Calculated properties

crystal, symmetry, case, method, remark, maximum S²σ/τ at 300 K [×10¹⁰ W/(m K² s)], maximum S²σ/τ at 600 K [×10¹⁰ W/(m K² s)], maximum S²σ/τ at 900 K [×10¹⁰ W/(m K² s)]
RbBa₄Sb₃O, I4/mcm, conduction electrons, HSE06 + spin-orbit coupling, -, 43, 57, 63
ZrOSe, P2₁3, free holes, r2SCAN + spin-orbit coupling, -, 6.4, 17, 30
CsNaTe, P4/nmm, free holes, r2SCAN + spin-orbit coupling, -, 3.8, 8.9, 16
Sb₄Se₃, R3̄m, free holes, HSE06 + spin-orbit coupling, -, 11, 27, 30
SmCuSn, P6₃mc, conduction electrons, r2SCAN + spin-orbit coupling, "The undoped crystal's own electrons and holes change the coefficient by 10 μV/K or more up to 10²¹ per cm³ at 300 K, up to 10²¹ at 600 K and up to 10²¹ at 900 K, and the second set's often at heavier doping and lower temperature too. Those values hang on the overlap, and on giving electrons and holes the same relaxation time. r2SCAN can close a real gap. In the DFT code and without spin-orbit coupling, HSE06 gives these bands no gap", 3.4, 11, 18
BiSbTe₃, P2₁/m, conduction electrons, r2SCAN + spin-orbit coupling, "The undoped crystal's own electrons and holes change the coefficient by 10 μV/K or more up to 10¹⁸ per cm³ at 300 K, up to 10¹⁹ at 600 K and up to 10²⁰ at 900 K, and the second set's often at heavier doping and lower temperature too. Those values hang on the gap, and on giving electrons and holes the same relaxation time. r2SCAN usually makes a gap too narrow. HSE06 gives these bands a gap of 0.33 eV", 8.0, 16, 18
LaBi₃S₆, P2₁/m, conduction electrons, r2SCAN + spin-orbit coupling, "The undoped crystal's own electrons and holes change the coefficient by 10 μV/K or more up to 10¹⁸ per cm³ at 900 K, and the second set's often at heavier doping and lower temperature too. Those values hang on the gap, and on giving electrons and holes the same relaxation time. r2SCAN usually makes a gap too narrow. HSE06 gives these bands a gap of 1.32 eV", 5.6, 9.5, 12
AgHgVO₄, C2, free holes, HSE06 + spin-orbit coupling, -, 12, 23, 29